Computed values

Crystal  Symmetry  Method  Atomic volume [Å^3/atom]
AsGa3P2  I-4m2  PET-OMat-S (machine-learned potential)  21.8
Al4InN2P3  R3m  SOGGA11  17.2